K2TaPO6 (space group Fm-3m, no. 225) by PBEsol -> static dielectric constant ε0 36
CdCuO2 (space group P3m1, no. 156) by LDA (remark: doubtful) -> mean atomic volume 13 Å³/atom
hcp Pt (space group P63/mmc) by EAM (force field) (remark: without LO-TO splitting) -> ω_max(Γ) 139 cm-1
SnZnO2 (space group P4mm, no. 99) by r2SCAN+rVV10 -> CBM effective mass 0.50 mₑ
TiSn2Se6 (space group C2/m) by rev-vdW-DF2 -> mean atomic volume 25 Å³/atom
rock-salt aluminum nitride by PBEsol -> length of lattice vector a 4.045 angstrom, mass per unit volume 4.114 g cm⁻³, mean distance to the closest neighbouring atom 2.022 angstrom, minimum distance from Al to its nearest neighbors 2.022 angstrom, longest Al bond length in the first coordination shell 2.022 angstrom; vs experiment: a = 4.04 Å (rocksalt); AlN (2H, P63mc): density 3.26 g/cm³
ordered Ge0.25Si0.75C (space group P3m1, no. 156), biaxial ε∥ = +1.5%, (0001) plane by GFN1-xTB (tight binding) -> computed direct band gap 3.429 eV
ZrSi4GeN8 (space group I-4, no. 82) by GFN1-xTB (tight binding) -> mean atomic volume 11 Å³/atom